transition-state theory on rev-vdW-DF2//r²SCAN+rVV10 run on bare TiN(100) surface, reaction LaCp3 → C15H14La* + H* (by C-H scission, on the surface's metal atoms; LaCp3 = tris(cyclopentadienyl)lanthanum) at a full inhibitor layer of aniline (bound by aniline → C6H6N* + ½ H2; 4.5 per nm²), less one molecule per cell,, at a gas pressure of 10 Pa, in a 1.78 nm² simulation cell (remark: not checked against measurements; other bonds change too; with estimated vibrations) finished: log10 of the reverse rate constant in s⁻¹ (250 °C) = 12.8